Simulation summary

TiO2 in the rutile structure with Ti partially replaced by Al and Ta (1 and 1, respectively, in 8 formula units), lowest arrangement found, (110) film clamped to the lattice of RuO2, space group Cm, the ideal rutile cell's axes a ≤ b, single domain at 0 K and fixed strain by PBEsol (remark: the same calculation in r2SCAN+rVV10 missed its lab check; for one orientation of the dopants; the cell is polar, so this may be a frozen ferroelectric's response; undoped rutile TiO2 comes out much too soft) -> lowest principal static permittivity 84.1, middle principal static permittivity 94.8, highest principal static permittivity 165